Task: estimate the r2SCAN result for the O-site Cl dopant in a-InGaZnO₄ (270 K/ps quench) (site average, EF at the conduction-band edge, referenced to ½Cl₂ and ½O₂) (remark: a learned potential made the glass; not checked against measurements).
Answer: energy of formation for charge state +1 1.78 eV